Simulation summary

| Compound | Case | Method | Ground-state multiplicity |
|---|---|---|---|
| gaseous Hf(NMe2)2(OEt)⁺ | cation of: bis(dimethylamido)(ethoxo)hafnium | ωB97M-V//ωB97X-D3(BJ) | 1 |